* clean Si0.5Ge0.5(001)-2×1, band of the Si-H stretch of SiH bonded to two Ge and Si (one mode per cell) at the reacting site after the step SiH4(g) → SiH3* + H* (at the two atoms of one dimer (bare Si and bare Si)), 2.5 nm² cell: r2SCAN+rVV10 (remark: not checked against measurements; this method's intensities are noisy on Si and Ge, and weak ones by twofold or more; the product may have lower forms) infrared intensity per cell for polarization perpendicular to the surface 13 km/mol
* Se(OH)₂⁻ + O dissociation channel of electron attachment to an isolated SeO(OH)₂ molecule: ωB97M-V//ωB97X-D3(BJ) (remark: not checked against measurements) thermodynamic threshold (T = 0 K) 3.39 eV
* Si(111) with singly terminated top-layer atoms (2.6 per nm² carrying F instead of H, any others keeping H), recoil ejection of F from the surface, F recoil perpendicular to and away from the surface, outermost site, 1 F–Si surface bond, cell area 1.15 nm², 0 K: HSE06 on r2SCAN geometries (remark: the same calculation in r2SCAN missed its lab check on differences between elements' cohesive energies) unrelaxed removal energy of neutral F (all atoms fixed) 5.69 eV
* MgCl₂(101̄4), top Mg atom (originally bonded to 5 Cl) carrying 1 PEt3, surface area of 1.56 nm² per cell: r2SCAN+rVV10 atomic charge of Mg from Bader analysis 1.72 e, Q_Bader(ligands, total) 0.04 e, outward displacement of the Mg atom 0.29 Å, shortest Mg–surface bond length 2.44 Å, number of surface bonds retained by the Mg atom 5
* Ru(0001) with a terrace Cl density of 1.0 per nm², etch step *Ru + *Cl → RuCl(g) (the Ru is an adatom, and takes Cl from the terrace), surface area of 1.01 nm² per cell: transition-state theory on RPBE//r2SCAN+rVV10 (remark: not checked against measurements; a structure isn't fully relaxed; the products lie above the transition state) log10 of the rate constant for crossing the barrier (in s⁻¹) at 25 °C 6.2, log10 of the rate constant for crossing the barrier (in s⁻¹) at 250 °C 9.2, log10 of the rate constant for crossing the barrier (in s⁻¹) at 600 °C 10.8
* monoclinic HfO₂, point defect Fe_{Hf}, charge +2, spin 3, about C1 symmetry, nucleus: Hf with 7 O at 2.02 to 2.23 Å, 3.91 Å from the atom with the most spin: DD-PBE0 on HSE06 geometries (remark: a lower, rearranged state exists) net spin within the atom's Voronoi cell -0.019 electrons
* the fcc Rh(111) / about 10 Å of melt-quenched Ti3SiN4 / fcc Rh(111) junction, mean of 3 small samples, listed from the bottom up, close-packed rows parallel, the two leads aligned: DFT (r2SCAN) (remark: this method missed its lab check; a learned potential made the glass) rigid work of separation at the weakest rigid cut 3.70 J m⁻², W_sep (relaxed) at the weakest rigid cut 3.00 J m⁻²
* the gas-phase dissociative electron attachment e⁻ + SiCl2(NHtBu) → SiCl2 + NHtBu⁻: PBE0-D3(BJ)//ωB97X-D3(BJ) (remark: not checked against measurements) thermodynamic threshold (T = 0 K) 2.03 eV
* a-Si₃N₄ with 4.3 NH₂/nm² and 4.3 NH/nm², reaction N-H* + Mo(MeCp)(CO)2(NO) → N-Mo(CO)2(NO)* + MeCpH (Mo(MeCp)(CO)2(NO) = dicarbonyl(methylcyclopentadienyl)(nitrosyl)molybdenum), A = 1.16 nm² per cell: r2SCAN+rVV10 (remark: not checked against measurements; its edge-sharing tetrahedra may be unusually reactive; one patch of a glass that a learned potential made; the slab has a lower form) ΔE_rxn (separated reactants → adsorbed products) 0.32 eV, net reaction energy with reactants and products at infinite separation 0.72 eV, reaction energy including product desorption, relative to the separated reactants, with the surface annealed 0.35 eV, desorption energy of the gaseous by-product 0.40 eV
* sinoite (Si₂N₂O), point defect Sb_{Si}, charge 0, spin 1/2, about C1 symmetry, nucleus: Sb with 1 O at 1.98 Å and 3 N at 1.99 to 2.02 Å, part of the defect and with the most spin: hybrid DFT (HSE06) (remark: the isotropic part lacks core polarization) A_iso(¹²¹Sb) 8947 MHz, anisotropic ¹²¹Sb hyperfine constant b (A∥ = a + 2b) 153 MHz
* Si dangling bond backed by two O and one Si near the SiO₂/Si(111) interface, 1.4 Å into the amorphous SiO2 from interface 1, total charge 0, reaction: Si• + H2 → Si-H + H: HISS (remark: one path at one site in one model; the released atom ends up bonded, not free; an end point may not be fully relaxed; the same calculation in HSE06 missed its lab check) EIS − E(DB⁰) − E(H₂, gas) 0.10 eV, reaction energy at infinite separation of reactants and products 0.62 eV
* amorphous In-Ga-Zn oxide (In:Ga:Zn = 2:1:1), O atom (bonded to 1 In, 1 Ga and 2 Zn; 2.52 Å from the defect) at interstitial H (charge -1; as a hydroxyl; nearest metals Ga at 2.3 Å, Ga at 2.4 Å, Zn at 2.6 Å, Zn at 2.6 Å and Zn at 2.6 Å): HSE06 on r2SCAN geometries (remark: such values missed their lab check; a learned potential made the glass; it may ionize in a larger cell; metals trap two of the electrons, and in HSE06 such forms are almost never as stable as charge +1) ¹⁷O quadrupolar coupling constant C_Q 2.61 MHz
* SiH3(NiPr2) adsorbed on Ir(111), with a quarter layer of O in fcc hollows (2×2), coverage 0.98 per nm², reacted: split into SiC6H14N (on Ir and O), 2 × H (on Ir) and OH (with O from the surface, unbound), 3 Si-H bonds opened: rev-vdW-DF2 (remark: not checked against measurements; other products may be lower) adsorption energy with surface reaction, referenced to the gas-phase molecule (exothermic negative) -4.53 eV
* methylated amorphous SiO2 (a model of SiOCH), with 2.8 Si-CH3 and 1.4 OH per nm², reaction tBuCOOH → C5H10O2(CH3)* (in which the surface's Si-C bond parts, with what it took from the surface in brackets; tBuCOOH = pivalic acid), 1.45 nm² cell: optB88-vdW//r2SCAN+rVV10 (remark: not checked against measurements; one patch of a glass that a learned potential made; the slab may have a lower form) ΔE_rxn (separated reactants → adsorbed products) -0.87 eV
* cubic InP [F4̄3m, #216], point defect P_{In}, charge 0, atom: P with 3 P at 2.24 Å, part of the defect: PBEsol ΔSCF on r2SCAN geometries (remark: such values missed their lab check, which had only other elements; one k-point can split like atoms by about 0.3 eV) P 2p binding energy shift with respect to the pristine bulk 1.52 eV
* amorphous MoO3 with 4.1 OH per nm² (a model of molybdenum's native oxide), reaction Hf(NMe2)4 → Hf(NMe2)3* + NMe2* (Hf(NMe2)4 = tetrakis(dimethylamido)hafnium), 1.46 nm² cell, gas at 10 Pa: transition-state theory on r2SCAN+rVV10 (remark: this method missed its lab check on sticking probabilities; a structure isn't fully relaxed; an electron probably moves on adsorption; crowded by its periodic images; from a constrained structure, not a true saddle; its electronic state is in doubt; one patch of a glass that a learned potential made; with estimated vibrations) log10 of the net rate per site in s⁻¹ at 150 °C, ignoring competing reactions 1.4, log10 of the net rate per site in s⁻¹ at 250 °C, ignoring competing reactions 3.5, log10 of the net rate per site in s⁻¹ at 350 °C, ignoring competing reactions 4.0, log10 of the net rate per site in s⁻¹ at 450 °C, ignoring competing reactions 3.8
* wurtzite ZnO [P63mc], N on O's site next to a vacancy of Zn, charge +1, spin 1, about C1 symmetry, nucleus: O with 4 Zn at 1.94 to 1.98 Å, 3.34 Å from the atom with the most spin: DD-PBE0 on HSE06 geometries ¹⁷O isotropic hyperfine coupling constant -3.75 MHz, oxygen-17 anisotropic hyperfine constant b, defined by A∥ = a + 2b -1.34 MHz, ¹⁷O quadrupole coupling constant -0.53 MHz, net spin within the atom's Voronoi cell 0.014 electrons
* 1st TS of Ga-P scission in GaP wet etching (etchant HCl, water solvent, cluster model GaCl₂(H₂O)-PH₂), 3 further explicit waters, etchant at 1 mol/L, its parts already together, a path on which the metal first binds the new group; at this point: H transfer: B3LYP-D4/C-PCM Ga–P(leaving group) distance 2.350 Å, imaginary frequency (absolute value) 1088 1/cm
* a-InGaZnO₄ with 6.9 surface OH sites per nm², band of the O-H stretch of OH bonded to Ga (one mode per cell), in-plane cell area of 1.2 nm²: r2SCAN+rVV10 (remark: not checked against measurements; one small patch, and a learned potential made the glass) infrared intensity per cell for polarization perpendicular to the surface 9.5 km/mol
* Ni₂Si [Pnma, #62], point defect Oᵢ, at 1 bar O₂, assuming no compound formation: DFT (r2SCAN) (remark: not checked against measurements) log₁₀ ceq (dissolved O atoms per host atom, T = 100 °C) -6.0, log₁₀ ceq (dissolved O atoms per host atom, T = 400 °C) -5.4, log₁₀ ceq (dissolved O atoms per host atom, T = 800 °C) -5.1
* Ir(C2H4)2Cp adsorbed on Si-terminated IrSi(011) (axes b < a < c): r2SCAN+rVV10//rev-vdW-DF2 (remark: the same calculation in rev-vdW-DF2 missed its lab check on binding energies; an adsorbed state has a lower form, perhaps behind a barrier) harmonic free energy of adsorption at 10 Pa and 200 °C 0.06 eV, harmonic free energy of adsorption at 10 Pa and 300 °C 0.35 eV, harmonic free energy of adsorption at 10 Pa and 400 °C 0.64 eV
* clean C54-TiSi₂(001), surface Ti atom (bonded to 8 Si, and to C of the adsorbate; 0.1 Å below the adsorbate-free surface's top heavy atom) beside reacted GaMe3 (split into C2H6Ga (on Si and Ti) and CH3 (on Si and Ti)), adsorbed at an areal density of 0.64/nm²: PBEsol ΔSCF on r2SCAN+rVV10 geometries (remark: its lab check passed, but had no case like this; the thin slab distorts; the surface is metastable, as it has a lower form; other products may be lower) binding energy offset of the titanium 2p3/2 photoemission peak from the substrate's own peak 0.30 eV
* single gas-phase pair of neutral Sr and Os atoms, lowest-lying state found, measured from the free-atom dissociation limit: scalar-relativistic PBE0 (remark: not checked against measurements) interaction potential at an internuclear distance of 0.8 Å 607.5 eV, interaction potential at an internuclear distance of 0.9 Å 369.4 eV, interaction potential at an internuclear distance of 1 Å 226.2 eV
* a-In–Ga–Zn–O with cation ratio In:Ga:Zn = 1:2:1, O atom (bonded to 1 In and 2 Ga at 1.87 to 2.09 Å), quenched structure 3, no defects: LAK on r2SCAN geometries (remark: such values missed their lab check; a learned potential made the glass) ¹⁷O quadrupolar coupling constant C_Q 4.65 MHz